Q: What does a mean-field microkinetic model on optB88-vdW//rev-vdW-DF2 (worse than guessing on published processes) give for thermal ALD of NiSi on Ni/Si-terminated NiSi(111) from Ni(dmap)2, then SiH4, then H2 (doses: 10 Pa for 2 s then 100 Pa for 10 s then 100 Pa for 10 s, with 5 s purges, dmap: 1-dimethylamino-2-propoxide) (remark: this model missed its lab check; the precursor already loosens a ligand as it lands; the model has no sink for the precursor's carbon, so any that stays limits growth; saturation is unsure, as dense layers rebuild the surface; no growth of NiSi, with solid C favoured; that may be false, as this functional puts deposition too far uphill; not yet steady)?
A: The net Ni growth per cycle (200 °C) is 0.014 atoms/nm² and the net Si growth per cycle (200 °C) is 0.021 atoms/nm².